When Ag2BiAsSe4 in Imma is calculated with r²SCAN (remark: has imaginary modes; without LO-TO splitting), the highest phonon wavenumber at q = 0 (without LO–TO splitting) is 173 cm⁻¹.